| Compound | Symmetry | System | Method | Remark | Result |
|---|---|---|---|---|---|
| (11-20) ordered CdS₀.₄Se₀.₆ surface | #160 | film 4.2 angstroms in thickness | hybrid DFT (HSE06) | - | ionization potential 6.39 eV |
| Sc4AgZn2Al | R-3m | (10-10) surface, 6.8 Å film | r²SCAN+SOC | doubtful: it includes the strain energy of another functional's geometry | surface energy 1.53 J/m² |
| Ba₂Pt₆GeAs | #166 | - | HSEsol | - | calculated band gap 0.00 eV |
| In₆AsSb₅ | #2 | S-for-Sb substitution (S_Sb) (site 3 of 3), substituted fraction x = 1/10 | DFT-LDA | - | density of states within about 0.4 eV of the Fermi level 0.524 states/eV per atom |
| Fe₄Ni₃ | #2 | neutral vacant Fe site (Va_Fe) (site 1 of 5), 28-atom supercell | DFT (PBEsol) | - | density of states within about 0.4 eV of the Fermi level 0.968 states/eV per atom; spin polarisation near the Fermi level -26.66 %; net spin moment of the cell 45.25 μB; largest spin moment on one atom 2.626 μB |
| (0001) Li₃As surface | #194 | film 7.8 angstroms in thickness | rev-vdW-DF2 | doubtful: it includes the strain energy of another functional's geometry | surface energy 0.55 J/m² |
| Hf2ZrTiN4 | P4/mmm | O substituting for N (next to 4 Hf and 2 Zr), 1 in 16 | hybrid DFT (HSE06) | - | density of states within about 0.4 eV of the Fermi level 0.314 states/eV per atom |
| MgLa₂CoC | #123 | B-for-C substitution (B_C), substituted fraction x = 1/6 | BEEF-vdW | - | density of states within about 0.4 eV of the Fermi level 0.724 states/eV per atom |
| Mg₃Y₃Rh₂Zn | #189 | - | SOGGA | - | calculated band gap 0.00 eV |
| ordered In₀.₆Ga₀.₄P₀.₄As₀.₆ | #8 | C-for-P substitution (C_P) (next to 2 Ga and 2 In), substituted fraction x = 1/6 | DFT (PBEsol) | - | substitution energy 2.95 eV |
| Ti2AlN | R3m | Nb substituting for Ti (site 2 of 2), 1 in 14 | DFT (PBEsol) | - | density of states within about 0.4 eV of the Fermi level 0.427 states/eV per atom |
| (311) Si surface | - | H-terminated 9.8 Å slab | MACE-MPA-0 (machine-learned potential) | - | surface energy relative to the bulk and H2 molecules 0.334 J/m² |
| Hf₂GaC | #194 | - | r²SCAN+SOC | doubtful: it includes the strain energy of another functional's geometry | energy of formation -0.87 eV per atom |
| (110) Fe₂PtPd surface | #123 | film 5.7 angstroms in thickness | HISS | doubtful: the run may have ended in a false, metastable or unconverged electronic or spin state | density of states within about 0.2 eV of the Fermi level 0.325 states/eV per atom; spin polarisation near the Fermi level -29.93 %; largest spin moment on one atom 3.639 μB |
| SrBa2NSb | P4/mmm | - | DFT (r2SCAN) | - | elastic constant C44 34.90 GPa; Poisson's ratio (Hill average) 0.206; longitudinal speed of sound in a polycrystal 4.051 km/s; transverse speed of sound in a polycrystal 2.465 km/s; elastic Debye temperature 256.1 K |
| (100) Mn₃P surface | #82 | film 8.8 angstroms in thickness | DFT (r2SCAN) | - | density of states within about 0.2 eV of the Fermi level 0.533 states/eV per atom; spin polarisation near the Fermi level -16.12 %; largest spin moment on one atom 4.006 μB |
| (110) Nb₄Mo surface | #87 | film 20.6 angstroms in thickness | DFT (r2SCAN) | - | calculated band gap 0.00 eV |
| Sr₃Zn₂Ga | #164 | - | DFT (PBEsol) | - | density of states within about 0.4 eV of the Fermi level 0.639 states/eV per atom |
| Mg₆Sn₅Bi | #12 | neutral vacant Mg site (Va_Mg) (next to 2 Bi, 4 Mg and 6 Sn), 24-atom host supercell, chemical potentials taken from the elemental phases | DFT (PBEsol) | doubtful | defect formation energy 0.49 eV |
| (11-20) CaZnPH surface | #186 | film 9.9 angstroms in thickness | BLYP | - | ionization potential 3.72 eV |
| cubic SrTiO₃ | #221 | Y-for-Ti substitution (Y_Ti), substituted fraction x = 1/8 | PET-OMat-S (machine-learned potential) | - | substitution energy 2.47 eV |
| Sc2HfP2 | P4/mbm | - | DFT (PBEsol) | without LO-TO splitting | top optical phonon 334 cm⁻¹ |
| CaRh2B2 | Fddd | (010) surface, 6.9 Å film | DFT (r2SCAN) | - | mean distance to the nearest neighbour 2.186 Å; distance between the film's outermost nuclei 5.480 Å; shortest distance between two atoms 1.941 Å |
| Nb14WPt | Cmmm | V substituting for Nb (site 3 of 6), 1 in 28 | DFT (PBEsol) | - | substitution energy 0.30 eV |
| (100) Ti₄Co surface | #87 | film 3.5 angstroms in thickness | DFT (r2SCAN) | - | density of states within about 0.2 eV of the Fermi level 1.226 states/eV per atom |
| ordered Sn₀.₄Ge₀.₆S₀.₄Se₀.₆ | #8 | - | hybrid DFT (HSE06) | - | calculated widest gap near the Fermi level 0.246 eV; calculated gap between filled and empty levels 0.246 eV |
| LaNiBi | F-43m | (110) surface, 9.4 Å film | rMS-RPBEl | doubtful: it includes the strain energy of another functional's geometry | surface energy 0.88 J/m² |
| (001) K₂CdSnS₄ surface | #121 | film 10.1 angstroms in thickness | optB88-vdW | - | calculated smallest direct gap 0.181 eV |
| (100) Mg₃Rh₂Zn₄ surface | #12 | film 4.2 angstroms in thickness | DFT (r2SCAN) | - | density of states within about 0.2 eV of the Fermi level 0.504 states/eV per atom |
| Y₅Rh₂Pt | #69 | neutral interstitial Y (Yᵢ), 32-atom supercell | DFT (r2SCAN) | - | largest shift of a host atom 2.539 Å |
| ZrPtS₃Te | #156 | neutral S antisite on the Te site (S_Te), 24-atom host supercell, chemical potentials taken from the elemental phases | rVV10 | - | defect formation energy -0.52 eV |
| Au₃Ga₂Al | - | (001)-cut slab, ~10 Å thick ({001} of the parent tetragonal lattice), outermost Au replaced by Pt | DFT (PBEsol) | - | mean distance to the nearest neighbour 2.503 Å; height between the outermost atoms 8.386 Å; distance from a replaced site to the nearest atom of the rest of the film 2.356 Å |